Simulation summary

PBEsol predicts that the band of the scissor of SiH2 bonded to C and Si (one mode per cell) at the reacting site after the step SiH3CH3(g) → SiH2CH3* + H* (at an adatom and the nearest rest atom (bare Si and bare Si)) on clean Si(111)-2×2 with adatoms (simulation cell of 1.5 nm²) (remark: not checked against measurements; the product may have lower forms; rough, from few k-points) has an infrared intensity (per cell, summed over both in-plane directions) of 80 km/mol.